DFT results

We ran HSE06-D3//r2SCAN+rVV10 on adsorbed HCl on a bare α-Al2O3 (1-102) surface (coverage 0.82 per nm², intact) (remark: not checked against measurements; at best metastable, as a reacted form is lower in r2SCAN+rVV10) and found that its adsorption energy (negative if bound) is -0.56 eV. When the reaction RhCp(CO)2(g) → Rh(s) + 19/4 C(s) + CO2(g) + 5/4 CH4(g) is calculated with RPBE//rev-vdW-DF2 (remark: this method missed its lab check, putting depositions too far uphill), the electronic reaction energy is -2.49 eV, the reaction free energy with each gas at 1 bar (200 °C) is -2.91 eV, the reaction free energy with each gas at 1 bar (300 °C) is -3.00 eV and the reaction free energy with each gas at 1 bar (400 °C) is -3.07 eV. When Y-doped polar orthorhombic (Pca2_1) ZrO2 with Y on 6.25% of cation sites, compensating vacancies on 1.56% and uncompensated vacancies on 1.56% of the O sites (stress-free, one quasi-random Zr30Y2O62 cell, uniform polarization reversal with oxygen crossing the cation planes, through Pbcm) is calculated with r2SCAN+rVV10 (remark: not checked against measurements), the switching barrier is 129.4 meV per formula unit, the energy of the reversed state relative to the start, with the dopants left in place is 10.9 meV per formula unit and the spontaneous polarization (half the charge switched along c) is 66.8 μC/cm². When the gas-phase reaction CH3NC(CH3)NCH2 → CH3NCCH2 + CH2NH is calculated with PBE0-D3(BJ), the magnitude of the transition state's imaginary frequency is 1234 cm-1, the C-H distance in the transition state (breaking bond) is 1.279 Å, the C-N distance in the transition state (breaking bond) is 2.283 Å and the N-H distance in the transition state (forming bond) is 1.434 Å. When the reaction [C4H7O2]* + HfCp(NMe2)3 → NMe2* + [C4H7O2]Hf(C5H5)(NMe2)2* (HfCp(NMe2)3 = (cyclopentadienyl)tris(dimethylamido)hafnium) at a full inhibitor layer of butanoic acid (bound by nPrCOOH + OH* → C4H7O2* + H2O; 5.0 per nm²), less one molecule per cell, on non-crystalline HfO2 with 6.7 surface OH groups per square nanometer (1.19 nm² cell, gas at 10 Pa) is calculated with transition-state theory on ωB97M-V//r2SCAN+rVV10 (remark: not checked against measurements; from a constrained structure, not a true saddle; one patch of a glass that a learned potential made; with estimated vibrations), the log10 of the rate constant of the reaction from the adsorbed state in s⁻¹ (250 °C) is -28.4. We ran transition-state theory on HSE06-D3(BJ)//r2SCAN+rVV10 on the reaction PH3(g) → PH2* + H* (dissociative adsorption) at the two atoms of one dimer (bare Si and bare Si) on clean Si(001)-2×1, with one Sn atom just under the site (2.36 nm² cell) (remark: r2SCAN+rVV10 missed its lab check on barriers; the adsorbed state is at another site) and found that its log10 of the rate constant of crossing the barrier in s⁻¹ (from the adsorbed state, 400 °C) is 6.4, its log10 of the rate constant of crossing the barrier in s⁻¹ (from the adsorbed state, 600 °C) is 7.8, its log10 of the rate constant of crossing the barrier in s⁻¹ (from the adsorbed state, 800 °C) is 8.7 and its log10 of the rate constant of crossing the barrier in s⁻¹ (from the adsorbed state, 1000 °C) is 9.3. When the reaction H(g) + Cl* → HCl(g) (abstraction by a radical) at a surface C atom on 4H-polytype SiC(000-1) otherwise covered by H (a neighbouring C bears H, 0.98 nm² cell) is calculated with rev-vdW-DF2//r2SCAN+rVV10 (remark: r2SCAN+rVV10 missed its lab check on barriers), the activation barrier (from the adsorbed state) is 0.01 eV, the transition-state energy (relative to the separated reactants) is -0.04 eV, the reverse barrier (from the adsorbed products) is 1.06 eV and the overall barrier (largest rise from any state to a later one, desorption included) is 0.19 eV. We ran RPBE on a single molybdenum adatom on Co(0001) whose surface layer is a quarter Ru (remark: the added element's arrangement is assumed) and found that its distance to the nearest Co atom (at its lowest site) is 2.25 Å, its height above the clean surface's outermost atom (at its lowest site) is 1.64 Å, its Bader charge (at its lowest site) is 0.43 e and its magnitude of its Hirshfeld spin moment (at its lowest site) is 0.80 μB. We ran DFT (r2SCAN) on the O–H complex (O(N)–H(i)) in sinoite (Si2N2O) (in its lowest form at each charge) (remark: not checked against measurements) and found that its lowest principal value of the elastic dipole (positive if it expands the crystal) (charge 0) is -3.4 eV, its middle principal value of the elastic dipole (positive if it expands the crystal) (charge 0) is 1.5 eV and its highest principal value of the elastic dipole (positive if it expands the crystal) (charge 0) is 12.2 eV. We ran optB88-vdW//r2SCAN+rVV10 on H2 adsorbed on a full inhibitor layer of 1,3-dimethylimidazol-2-ylidene (bound by IMe → C5H7N2* + ½ H2; 2.6 per nm²) on clean molybdenum (110) surface (1.54 nm² cell) (remark: r2SCAN+rVV10 missed its lab check on layers' densities and losses) and found that its molecular adsorption energy (negative if bound) is -0.11 eV. We ran harmonic transition-state theory on RPBE//rev-vdW-DF2 on Al(C2H5)2Cl(ads) → Al(C2H5)2(ads) + Cl(ads) on Al-terminated RuAl(100) (remark: the saddle has no imaginary mode on a rigid slab) and found that its log10 of the forward rate constant in s⁻¹ (200 °C) is 8.5, its log10 of the forward rate constant in s⁻¹ (300 °C) is 9.4, its log10 of the forward rate constant in s⁻¹ (400 °C) is 9.9, its log10 of the backward rate constant in s⁻¹ (300 °C, per site at unit coverages) is 10.9 and its log10 of the reaction probability per collision from the gas (300 °C) is -3.4. When B on Ru's site in amorphous Ru50Ta50 (mean over sites) is calculated with DFT (r2SCAN) (remark: not checked against measurements; a learned potential made the glass; only 2 sites gave a value; sites were chosen for an easy hop of the host's atom), the barrier to hop into a neighbouring Ru vacancy is 1.23 eV. We ran optB88-vdW//rev-vdW-DF2 on COH adsorbed on Ru/Si-terminated CsCl-type RuSi(110) (remark: the same calculation in rev-vdW-DF2 missed its lab check) and found that its formation energy (against CH4(g), H2O(g) and H2(g)) is 2.02 eV. When gaseous AlMe2(OSiMe3) (name: dimethyl(trimethylsiloxo)aluminium) is calculated with ωB97X-D3(BJ), the Al-C distance (center to ligand) is 1.946 Å, the Al-O distance is 1.694 Å, the C-Al-C angle is 125 degrees, the smallest C-Al-O angle is 117 degrees and the largest C-Al-O angle is 118 degrees. When an isolated neutral Sn–Ba atom pair (lowest electronic state found, spin-unrestricted) is calculated with scalar-relativistic r2SCAN, the expectation value of S² (0.35 Å apart) is 0.00, the expectation value of S² (0.4 Å apart) is 0.00, the expectation value of S² (0.45 Å apart) is 0.00, the expectation value of S² (0.5 Å apart) is 0.00, the expectation value of S² (0.6 Å apart) is 1.00 and the expectation value of S² (0.7 Å apart) is 2.01. We ran rev-vdW-DF2 on the elementary step CCHC(C)CO* + * → CCHCC* + CO* on Ru(10-11) (remark: this method missed its lab check) and found that its activation barrier from the adsorbed reactant is 0.56 eV.